DFT results

Q: What does DFT (r2SCAN) give for C$_2$CdNiO$_6$ in R-3 (+1% biaxial strain in the (0001) plane)?
A: The largest spin moment on one atom is 1.718 μB, the energy relative to the unstrained cell is 1.523 meV/atom and the mean in-plane stress, positive in tension is 2.399 GPa.

Q: What does PET-OMAD-S+D3(BJ) (machine-learned potential) give for AsInS$_3$ in C2/m (on the lattice of InSbS3)?
A: The lowest optical phonon at the zone centre (negative if imaginary) is -85.36 cm⁻¹.